Computed values

Fr6Te2SeS (P3, no. 143) by r2SCAN -> density 5.606 g/cm³, mean distance to the nearest neighbour 3.433 Å, lattice constant a 9.793 Å, lattice constant c 6.080 Å, mean distance from Se to its nearest neighbour 2.273 Å, mean distance from S to its nearest neighbour 2.273 Å
MgK2ZnH2F4 (I4/mmm, no. 139) by LDA -> highest zone-centre vibration of the computed cell 1773 cm⁻¹
BiGaSO6 (P312, no. 149) by LDA (remark: doubtful: it includes the strain energy of another functional's geometry) -> formation energy -1.63 eV/atom
RbAg2RhF6 (R-3) by PBEsol -> lowest optical phonon at the zone centre (negative if imaginary) 57.77 cm⁻¹, mean electronic relative permittivity 3.187, long-wavelength refractive index (mean over directions) 1.785, birefringence (extraordinary less ordinary index) -0.020
Ti3SeO5 (P31m) by r²SCAN+D3(BJ) -> volume 14.8 Å³/atom
Ca4PBiCl2 (P2/m, no. 10) by SevenNet-0+D3(BJ) (machine-learned potential) -> shear modulus (Hill average) 17.07 GPa, Young's modulus (Hill average) 44.88 GPa, highest zone-centre vibration of the computed cell 291.3 cm⁻¹, Poisson's ratio (Hill average) 0.315, longitudinal speed of sound in a polycrystal 4.196 km/s, transverse speed of sound in a polycrystal 2.183 km/s
K2TiNbO6 (Fm-3m, no. 225) by MACE-MPA-0 (machine-learned potential) -> lowest optical phonon at the zone centre (negative if imaginary) -160.7 cm⁻¹
CaScCu2Ga2 (P-3m1, no. 164) by LDA -> density of states within about 0.2 eV of the Fermi level 0.453 states/eV per atom
MgTlO6I (P312, no. 149) by MACE-MPA-0 (machine-learned potential) -> lowest optical phonon at the zone centre (negative if imaginary) 100.3 cm⁻¹
HfTiO4 (Pmc21) by r2SCAN -> volume 18.4 Å³/atom
La2PtCu (Amm2, no. 38) by r2SCAN (remark: without LO-TO splitting) -> highest zone-center phonon 128 cm-1
beta-diniobium carbide by HSE12s -> volume 13.8 Å³/atom
LiIrS2 (P-3m1, no. 164) by r2SCAN -> calculated smallest direct gap 1.569 eV
ZrTiN2 (Pmmn, no. 59) by PBEsol+DMFT -> largest lasting moment of a d shell in the paramagnet 0.112 μB, largest instantaneous moment of a d shell 1.429 μB, mass enhancement of the quasiparticles 1.133
Zr3ZnGa3Ge2 (P-62m, no. 189) by MACE-MPA-0 (machine-learned potential) -> elastic constant C44 64.22 GPa, Poisson's ratio (Hill average) 0.372
YGaF6 (Fm-3m) by LDA -> calculated smallest direct gap 6.500 eV